r²SCAN+rVV10//rev-vdW-DF2 run on CH2CH adsorbed on Sc/Si-terminated ScSi(010) (axes c < a < b) (remark: the same calculation in rev-vdW-DF2 missed its lab check) finished: formation energy referenced to gas-phase CH4 and H2 = 2.14 eV
r²SCAN-D4//ωB97X-D3(BJ) run on the gas-phase dissociative electron attachment e⁻ + Cu(OiPr) → Cu + OiPr⁻ (remark: not checked against measurements) finished: thermodynamic threshold (T = 0 K) = 0.97 eV